DFT (r2SCAN) run on orthorhombic sodium mercury plutonium oxide (Na2HgPuO6) (Pnnm) finished: average volume per atom = 14.7 Å³ per atom
DFT (r2SCAN) run on tetragonal intermetallic Sr4YZn5 (P4/mmm) finished: average volume per atom = 27.7 Å³ per atom
r2SCAN+U run on cubic barium manganese plutonium oxide (Ba2MnPuO6) (Fm-3m) finished: average volume per atom = 14.2 Å³ per atom
r2SCAN+rVV10 run on Cs2MgI2Br2 (I4/mmm) finished: average volume per atom = 42.1 Å³ per atom
DFT (r2SCAN) run on tetragonal intermetallic Mg2Au2Sn (P4/mbm) finished: average volume per atom = 19.5 Å³ per atom
DFT (r2SCAN) run on Ba2TlIn (Amm2) finished: average volume per atom = 37.0 Å³ per atom
DFT (r2SCAN) run on La3Rh2Pd2Ge4 (Immm) finished: average volume per atom = 21.0 Å³ per atom
r2SCAN+rVV10 run on trigonal Au6Rb4Se3S2 (P31m) finished: average volume per atom = 29.7 Å³ per atom
DFT (r2SCAN) run on orthorhombic zirconium manganese silicide (Zr3Mn2Si3) (Cmcm) finished: average volume per atom = 16.7 Å³ per atom
r2SCAN+rVV10 run on tetragonal potassium calcium cadmium arsenide (K2CaCdAs2) (P-4m2) finished: average volume per atom = 29.1 Å³ per atom
DFT (r2SCAN) run on BaNiAuP (P4/nmm) finished: average volume per atom = 21.7 Å³ per atom
r2SCAN+rVV10 run on monoclinic barium zirconium chloride (BaZrCl6) (C2/c) finished: average volume per atom = 28.5 Å³ per atom